{"compound": "H-terminated Si₀.₅Ge₀.₅(100)-(2×1) with one H per dimer atom", "system": "reaction Si-H* + SiH2(NEt2)2 → Si-SiH2(NEt2)* + HNEt2 (ligand exchange on a hydrogen-ended surface), surface cell area 1.22 nm²", "method": "r2SCAN+rVV10", "remark": "not checked against measurements; one random arrangement of the alloy; the by-product is still bonded", "reaction energy (from the separated reactants to the adsorbed products, before desorption) [eV]": -0.05, "desorption energy of the gaseous product [eV]": 0.10}
{"compound": "bare Mo(110)", "system": "band of the symmetric Mo-Si stretch of SiH bonded to three Mo (one mode per cell) at the reacting site after the step SiH3(NiPr2) → SiH3* + NiPr2*, 1.1 nm² cell", "method": "rev-vdW-DF2", "remark": "such values missed their lab check in r2SCAN+rVV10; the product may have lower forms", "harmonic wavenumber [cm-1]": 356}
{"compound": "amorphous InGaZnO₄ surface with 6.9 OH groups per nm²", "system": "band of the O-H stretch of hydrogen-bonded OH bonded to Ga and In (one mode per cell) at the reacting site after the step O-SiH3* + H2O → O-SiH2(OH)* + H2 (earlier: SiH3(NiPr2) binds at O-H and loses NiPr2 as HNiPr2), 1.2 nm² supercell", "method": "rev-vdW-DF2", "remark": "such values missed their lab check in r2SCAN+rVV10; one small patch, and a learned potential made the glass; the product may have lower forms", "harmonic wavenumber [cm-1]": 3061}
{"compound": "hydroxylated monoclinic ZrO2(-111), with 4.5 bridging OH per nm²", "system": "O atom (in C12H10Co2O6; bonded to C, and to Zr of the surface) of reacted dicobalt hexacarbonyl tert-butylacetylene (rearranged), coverage 0.75 per nm²", "method": "r2SCAN ΔSCF on r2SCAN+rVV10 geometries", "remark": "its lab check passed, but had no case like this; other products may be lower", "core-level O 1s binding energy (from the vacuum level of the adsorbate-free surface, calibrated to one measured line) [eV]": 536.35, "core-level O 1s binding-energy shift (relative to the substrate's own line) [eV]": 1.69, "initial-state part of the O 1s shift (relative to the substrate's own line) [eV]": 1.31, "final-state (screening) part of the O 1s shift (relative to the substrate's own line) [eV]": 0.38}